DFT-PBEsol run on rhombohedral CdLu2O6Si [R-3] finished: elastic stiffness coefficient c33 = 202.8 GPa, elastic stiffness coefficient c44 = 43.88 GPa, ν (Hill average) = 0.330, longitudinal wave velocity of the polycrystalline aggregate = 5.063 km s⁻¹, polycrystalline transverse sound velocity = 2.553 km s⁻¹, ΘD (elastic) = 378.1 K
DFT-PBEsol run on ScPtCo4 [F-43m] finished: net spin moment = 1.05 μB/atom
HISS run on orthorhombic AuSb2Sn [Cmmm] finished: electronic density of states near the Fermi level (within about 0.2 eV) = 0.395 states/eV per atom, Fermi-surface average of vF = 10.23 10⁵ m/s
DFT (LDA) run on orthorhombic CuSn [Cmcm] finished: E_f = 0.07 eV/atom